Simulation summary

1. Zr at the (10-11)[1-210] symmetric tilt grain boundary of hcp Ru, most open Ru substitutional site, solute coverage 1/0.66 nm⁻²: DFT (r2SCAN) (remark: this method missed its lab check) E_seg relative to a substitutional site in bulk Ru (negative if bound) -0.59 eV